alpha-NiMoO4 (C2/m, no. 12), gallium-for-nickel substitution (site 1 of 2), substitution level 1/4; hybrid DFT (HSE06) (remark: doubtful: it includes the strain energy of another functional's geometry); substitution energy: 0.64 eV
trigonal Al3 As2 In1 Sb2 (P3m1, no. 156), tin-for-arsenic substitution (next to 4 Al), substitution level 1/8; LAK (remark: doubtful: it includes the strain energy of another functional's geometry); substitution energy: 1.74 eV
monoclinic Ge3 Si2 Sn3 (Pm, no. 6), indium-for-tin substitution (next to 1 Ge, 1 Si and 2 Sn), substitution level 1/12; DFT (r2SCAN); substitution energy: 0.06 eV
stannite Cu2HgSnTe4, sodium-for-mercury substitution, substitution level 1/4; r2SCAN+SOC; substitution energy: -0.94 eV
La5Sn3O (Fmmm), F substituting for O, 1 in 4; SevenNet-l3i5 (machine-learned potential); substitution energy: 0.50 eV
cubic O3 Si1 Sr1 (Pm-3m, no. 221), sulfur-for-oxygen substitution, substitution level 1/24; hybrid DFT (HSE06); substitution energy: 5.33 eV
YSc2Al (P4mm), In substituting for Al, 1 in 8; r2SCAN+rVV10; substitution energy: -0.21 eV
TiMnO4 (P21/c), S substituting for O (next to 1 Mn and 2 Ti), 1 in 24; DFT-PBEsol; substitution energy: 4.30 eV
tetragonal Ca1 O4 Sc2 (I4_1/amd, no. 141), sulfur-for-oxygen substitution, substitution level 1/16; DFT (r2SCAN); substitution energy: 3.20 eV
tetragonal Co1 In5 (I4/mcm, no. 140), nickel-for-cobalt substitution, substitution level 1/4; hybrid DFT (HSE06); substitution energy: -1.12 eV
Ti4VGa3 (I4/mmm), Sn substituting for Ga (8-fold site), 1 in 12; r2SCAN+SOC; substitution energy: 0.52 eV
hexagonal Al3 Cu2 La1 (P6/mmm, no. 191), cobalt-for-copper substitution, substitution level 1/18; DFT (r2SCAN); substitution energy: 0.27 eV
tetragonal Cu1 Pd2 Sn1 (P4/mmm, no. 123), lead-for-tin substitution, substitution level 1/8; r2SCAN+SOC (remark: doubtful: it includes the strain energy of another functional's geometry); substitution energy: 0.88 eV
CsCl-type NiMn, aluminum-for-manganese substitution, substitution level 1/16; DFT-PBEsol; substitution energy: -1.54 eV
monoclinic Bi1 Cl5 Hg4 S2 (P2_1, no. 4), lead-for-mercury substitution (site 2 of 4), substitution level 1/8; hybrid DFT (HSE06) (remark: doubtful: it includes the strain energy of another functional's geometry); substitution energy: -0.62 eV
trigonal Al3 Cu1 Ti2 (P3m1, no. 156), platinum-for-copper substitution, substitution level 1/4; DFT (r2SCAN); substitution energy: -1.89 eV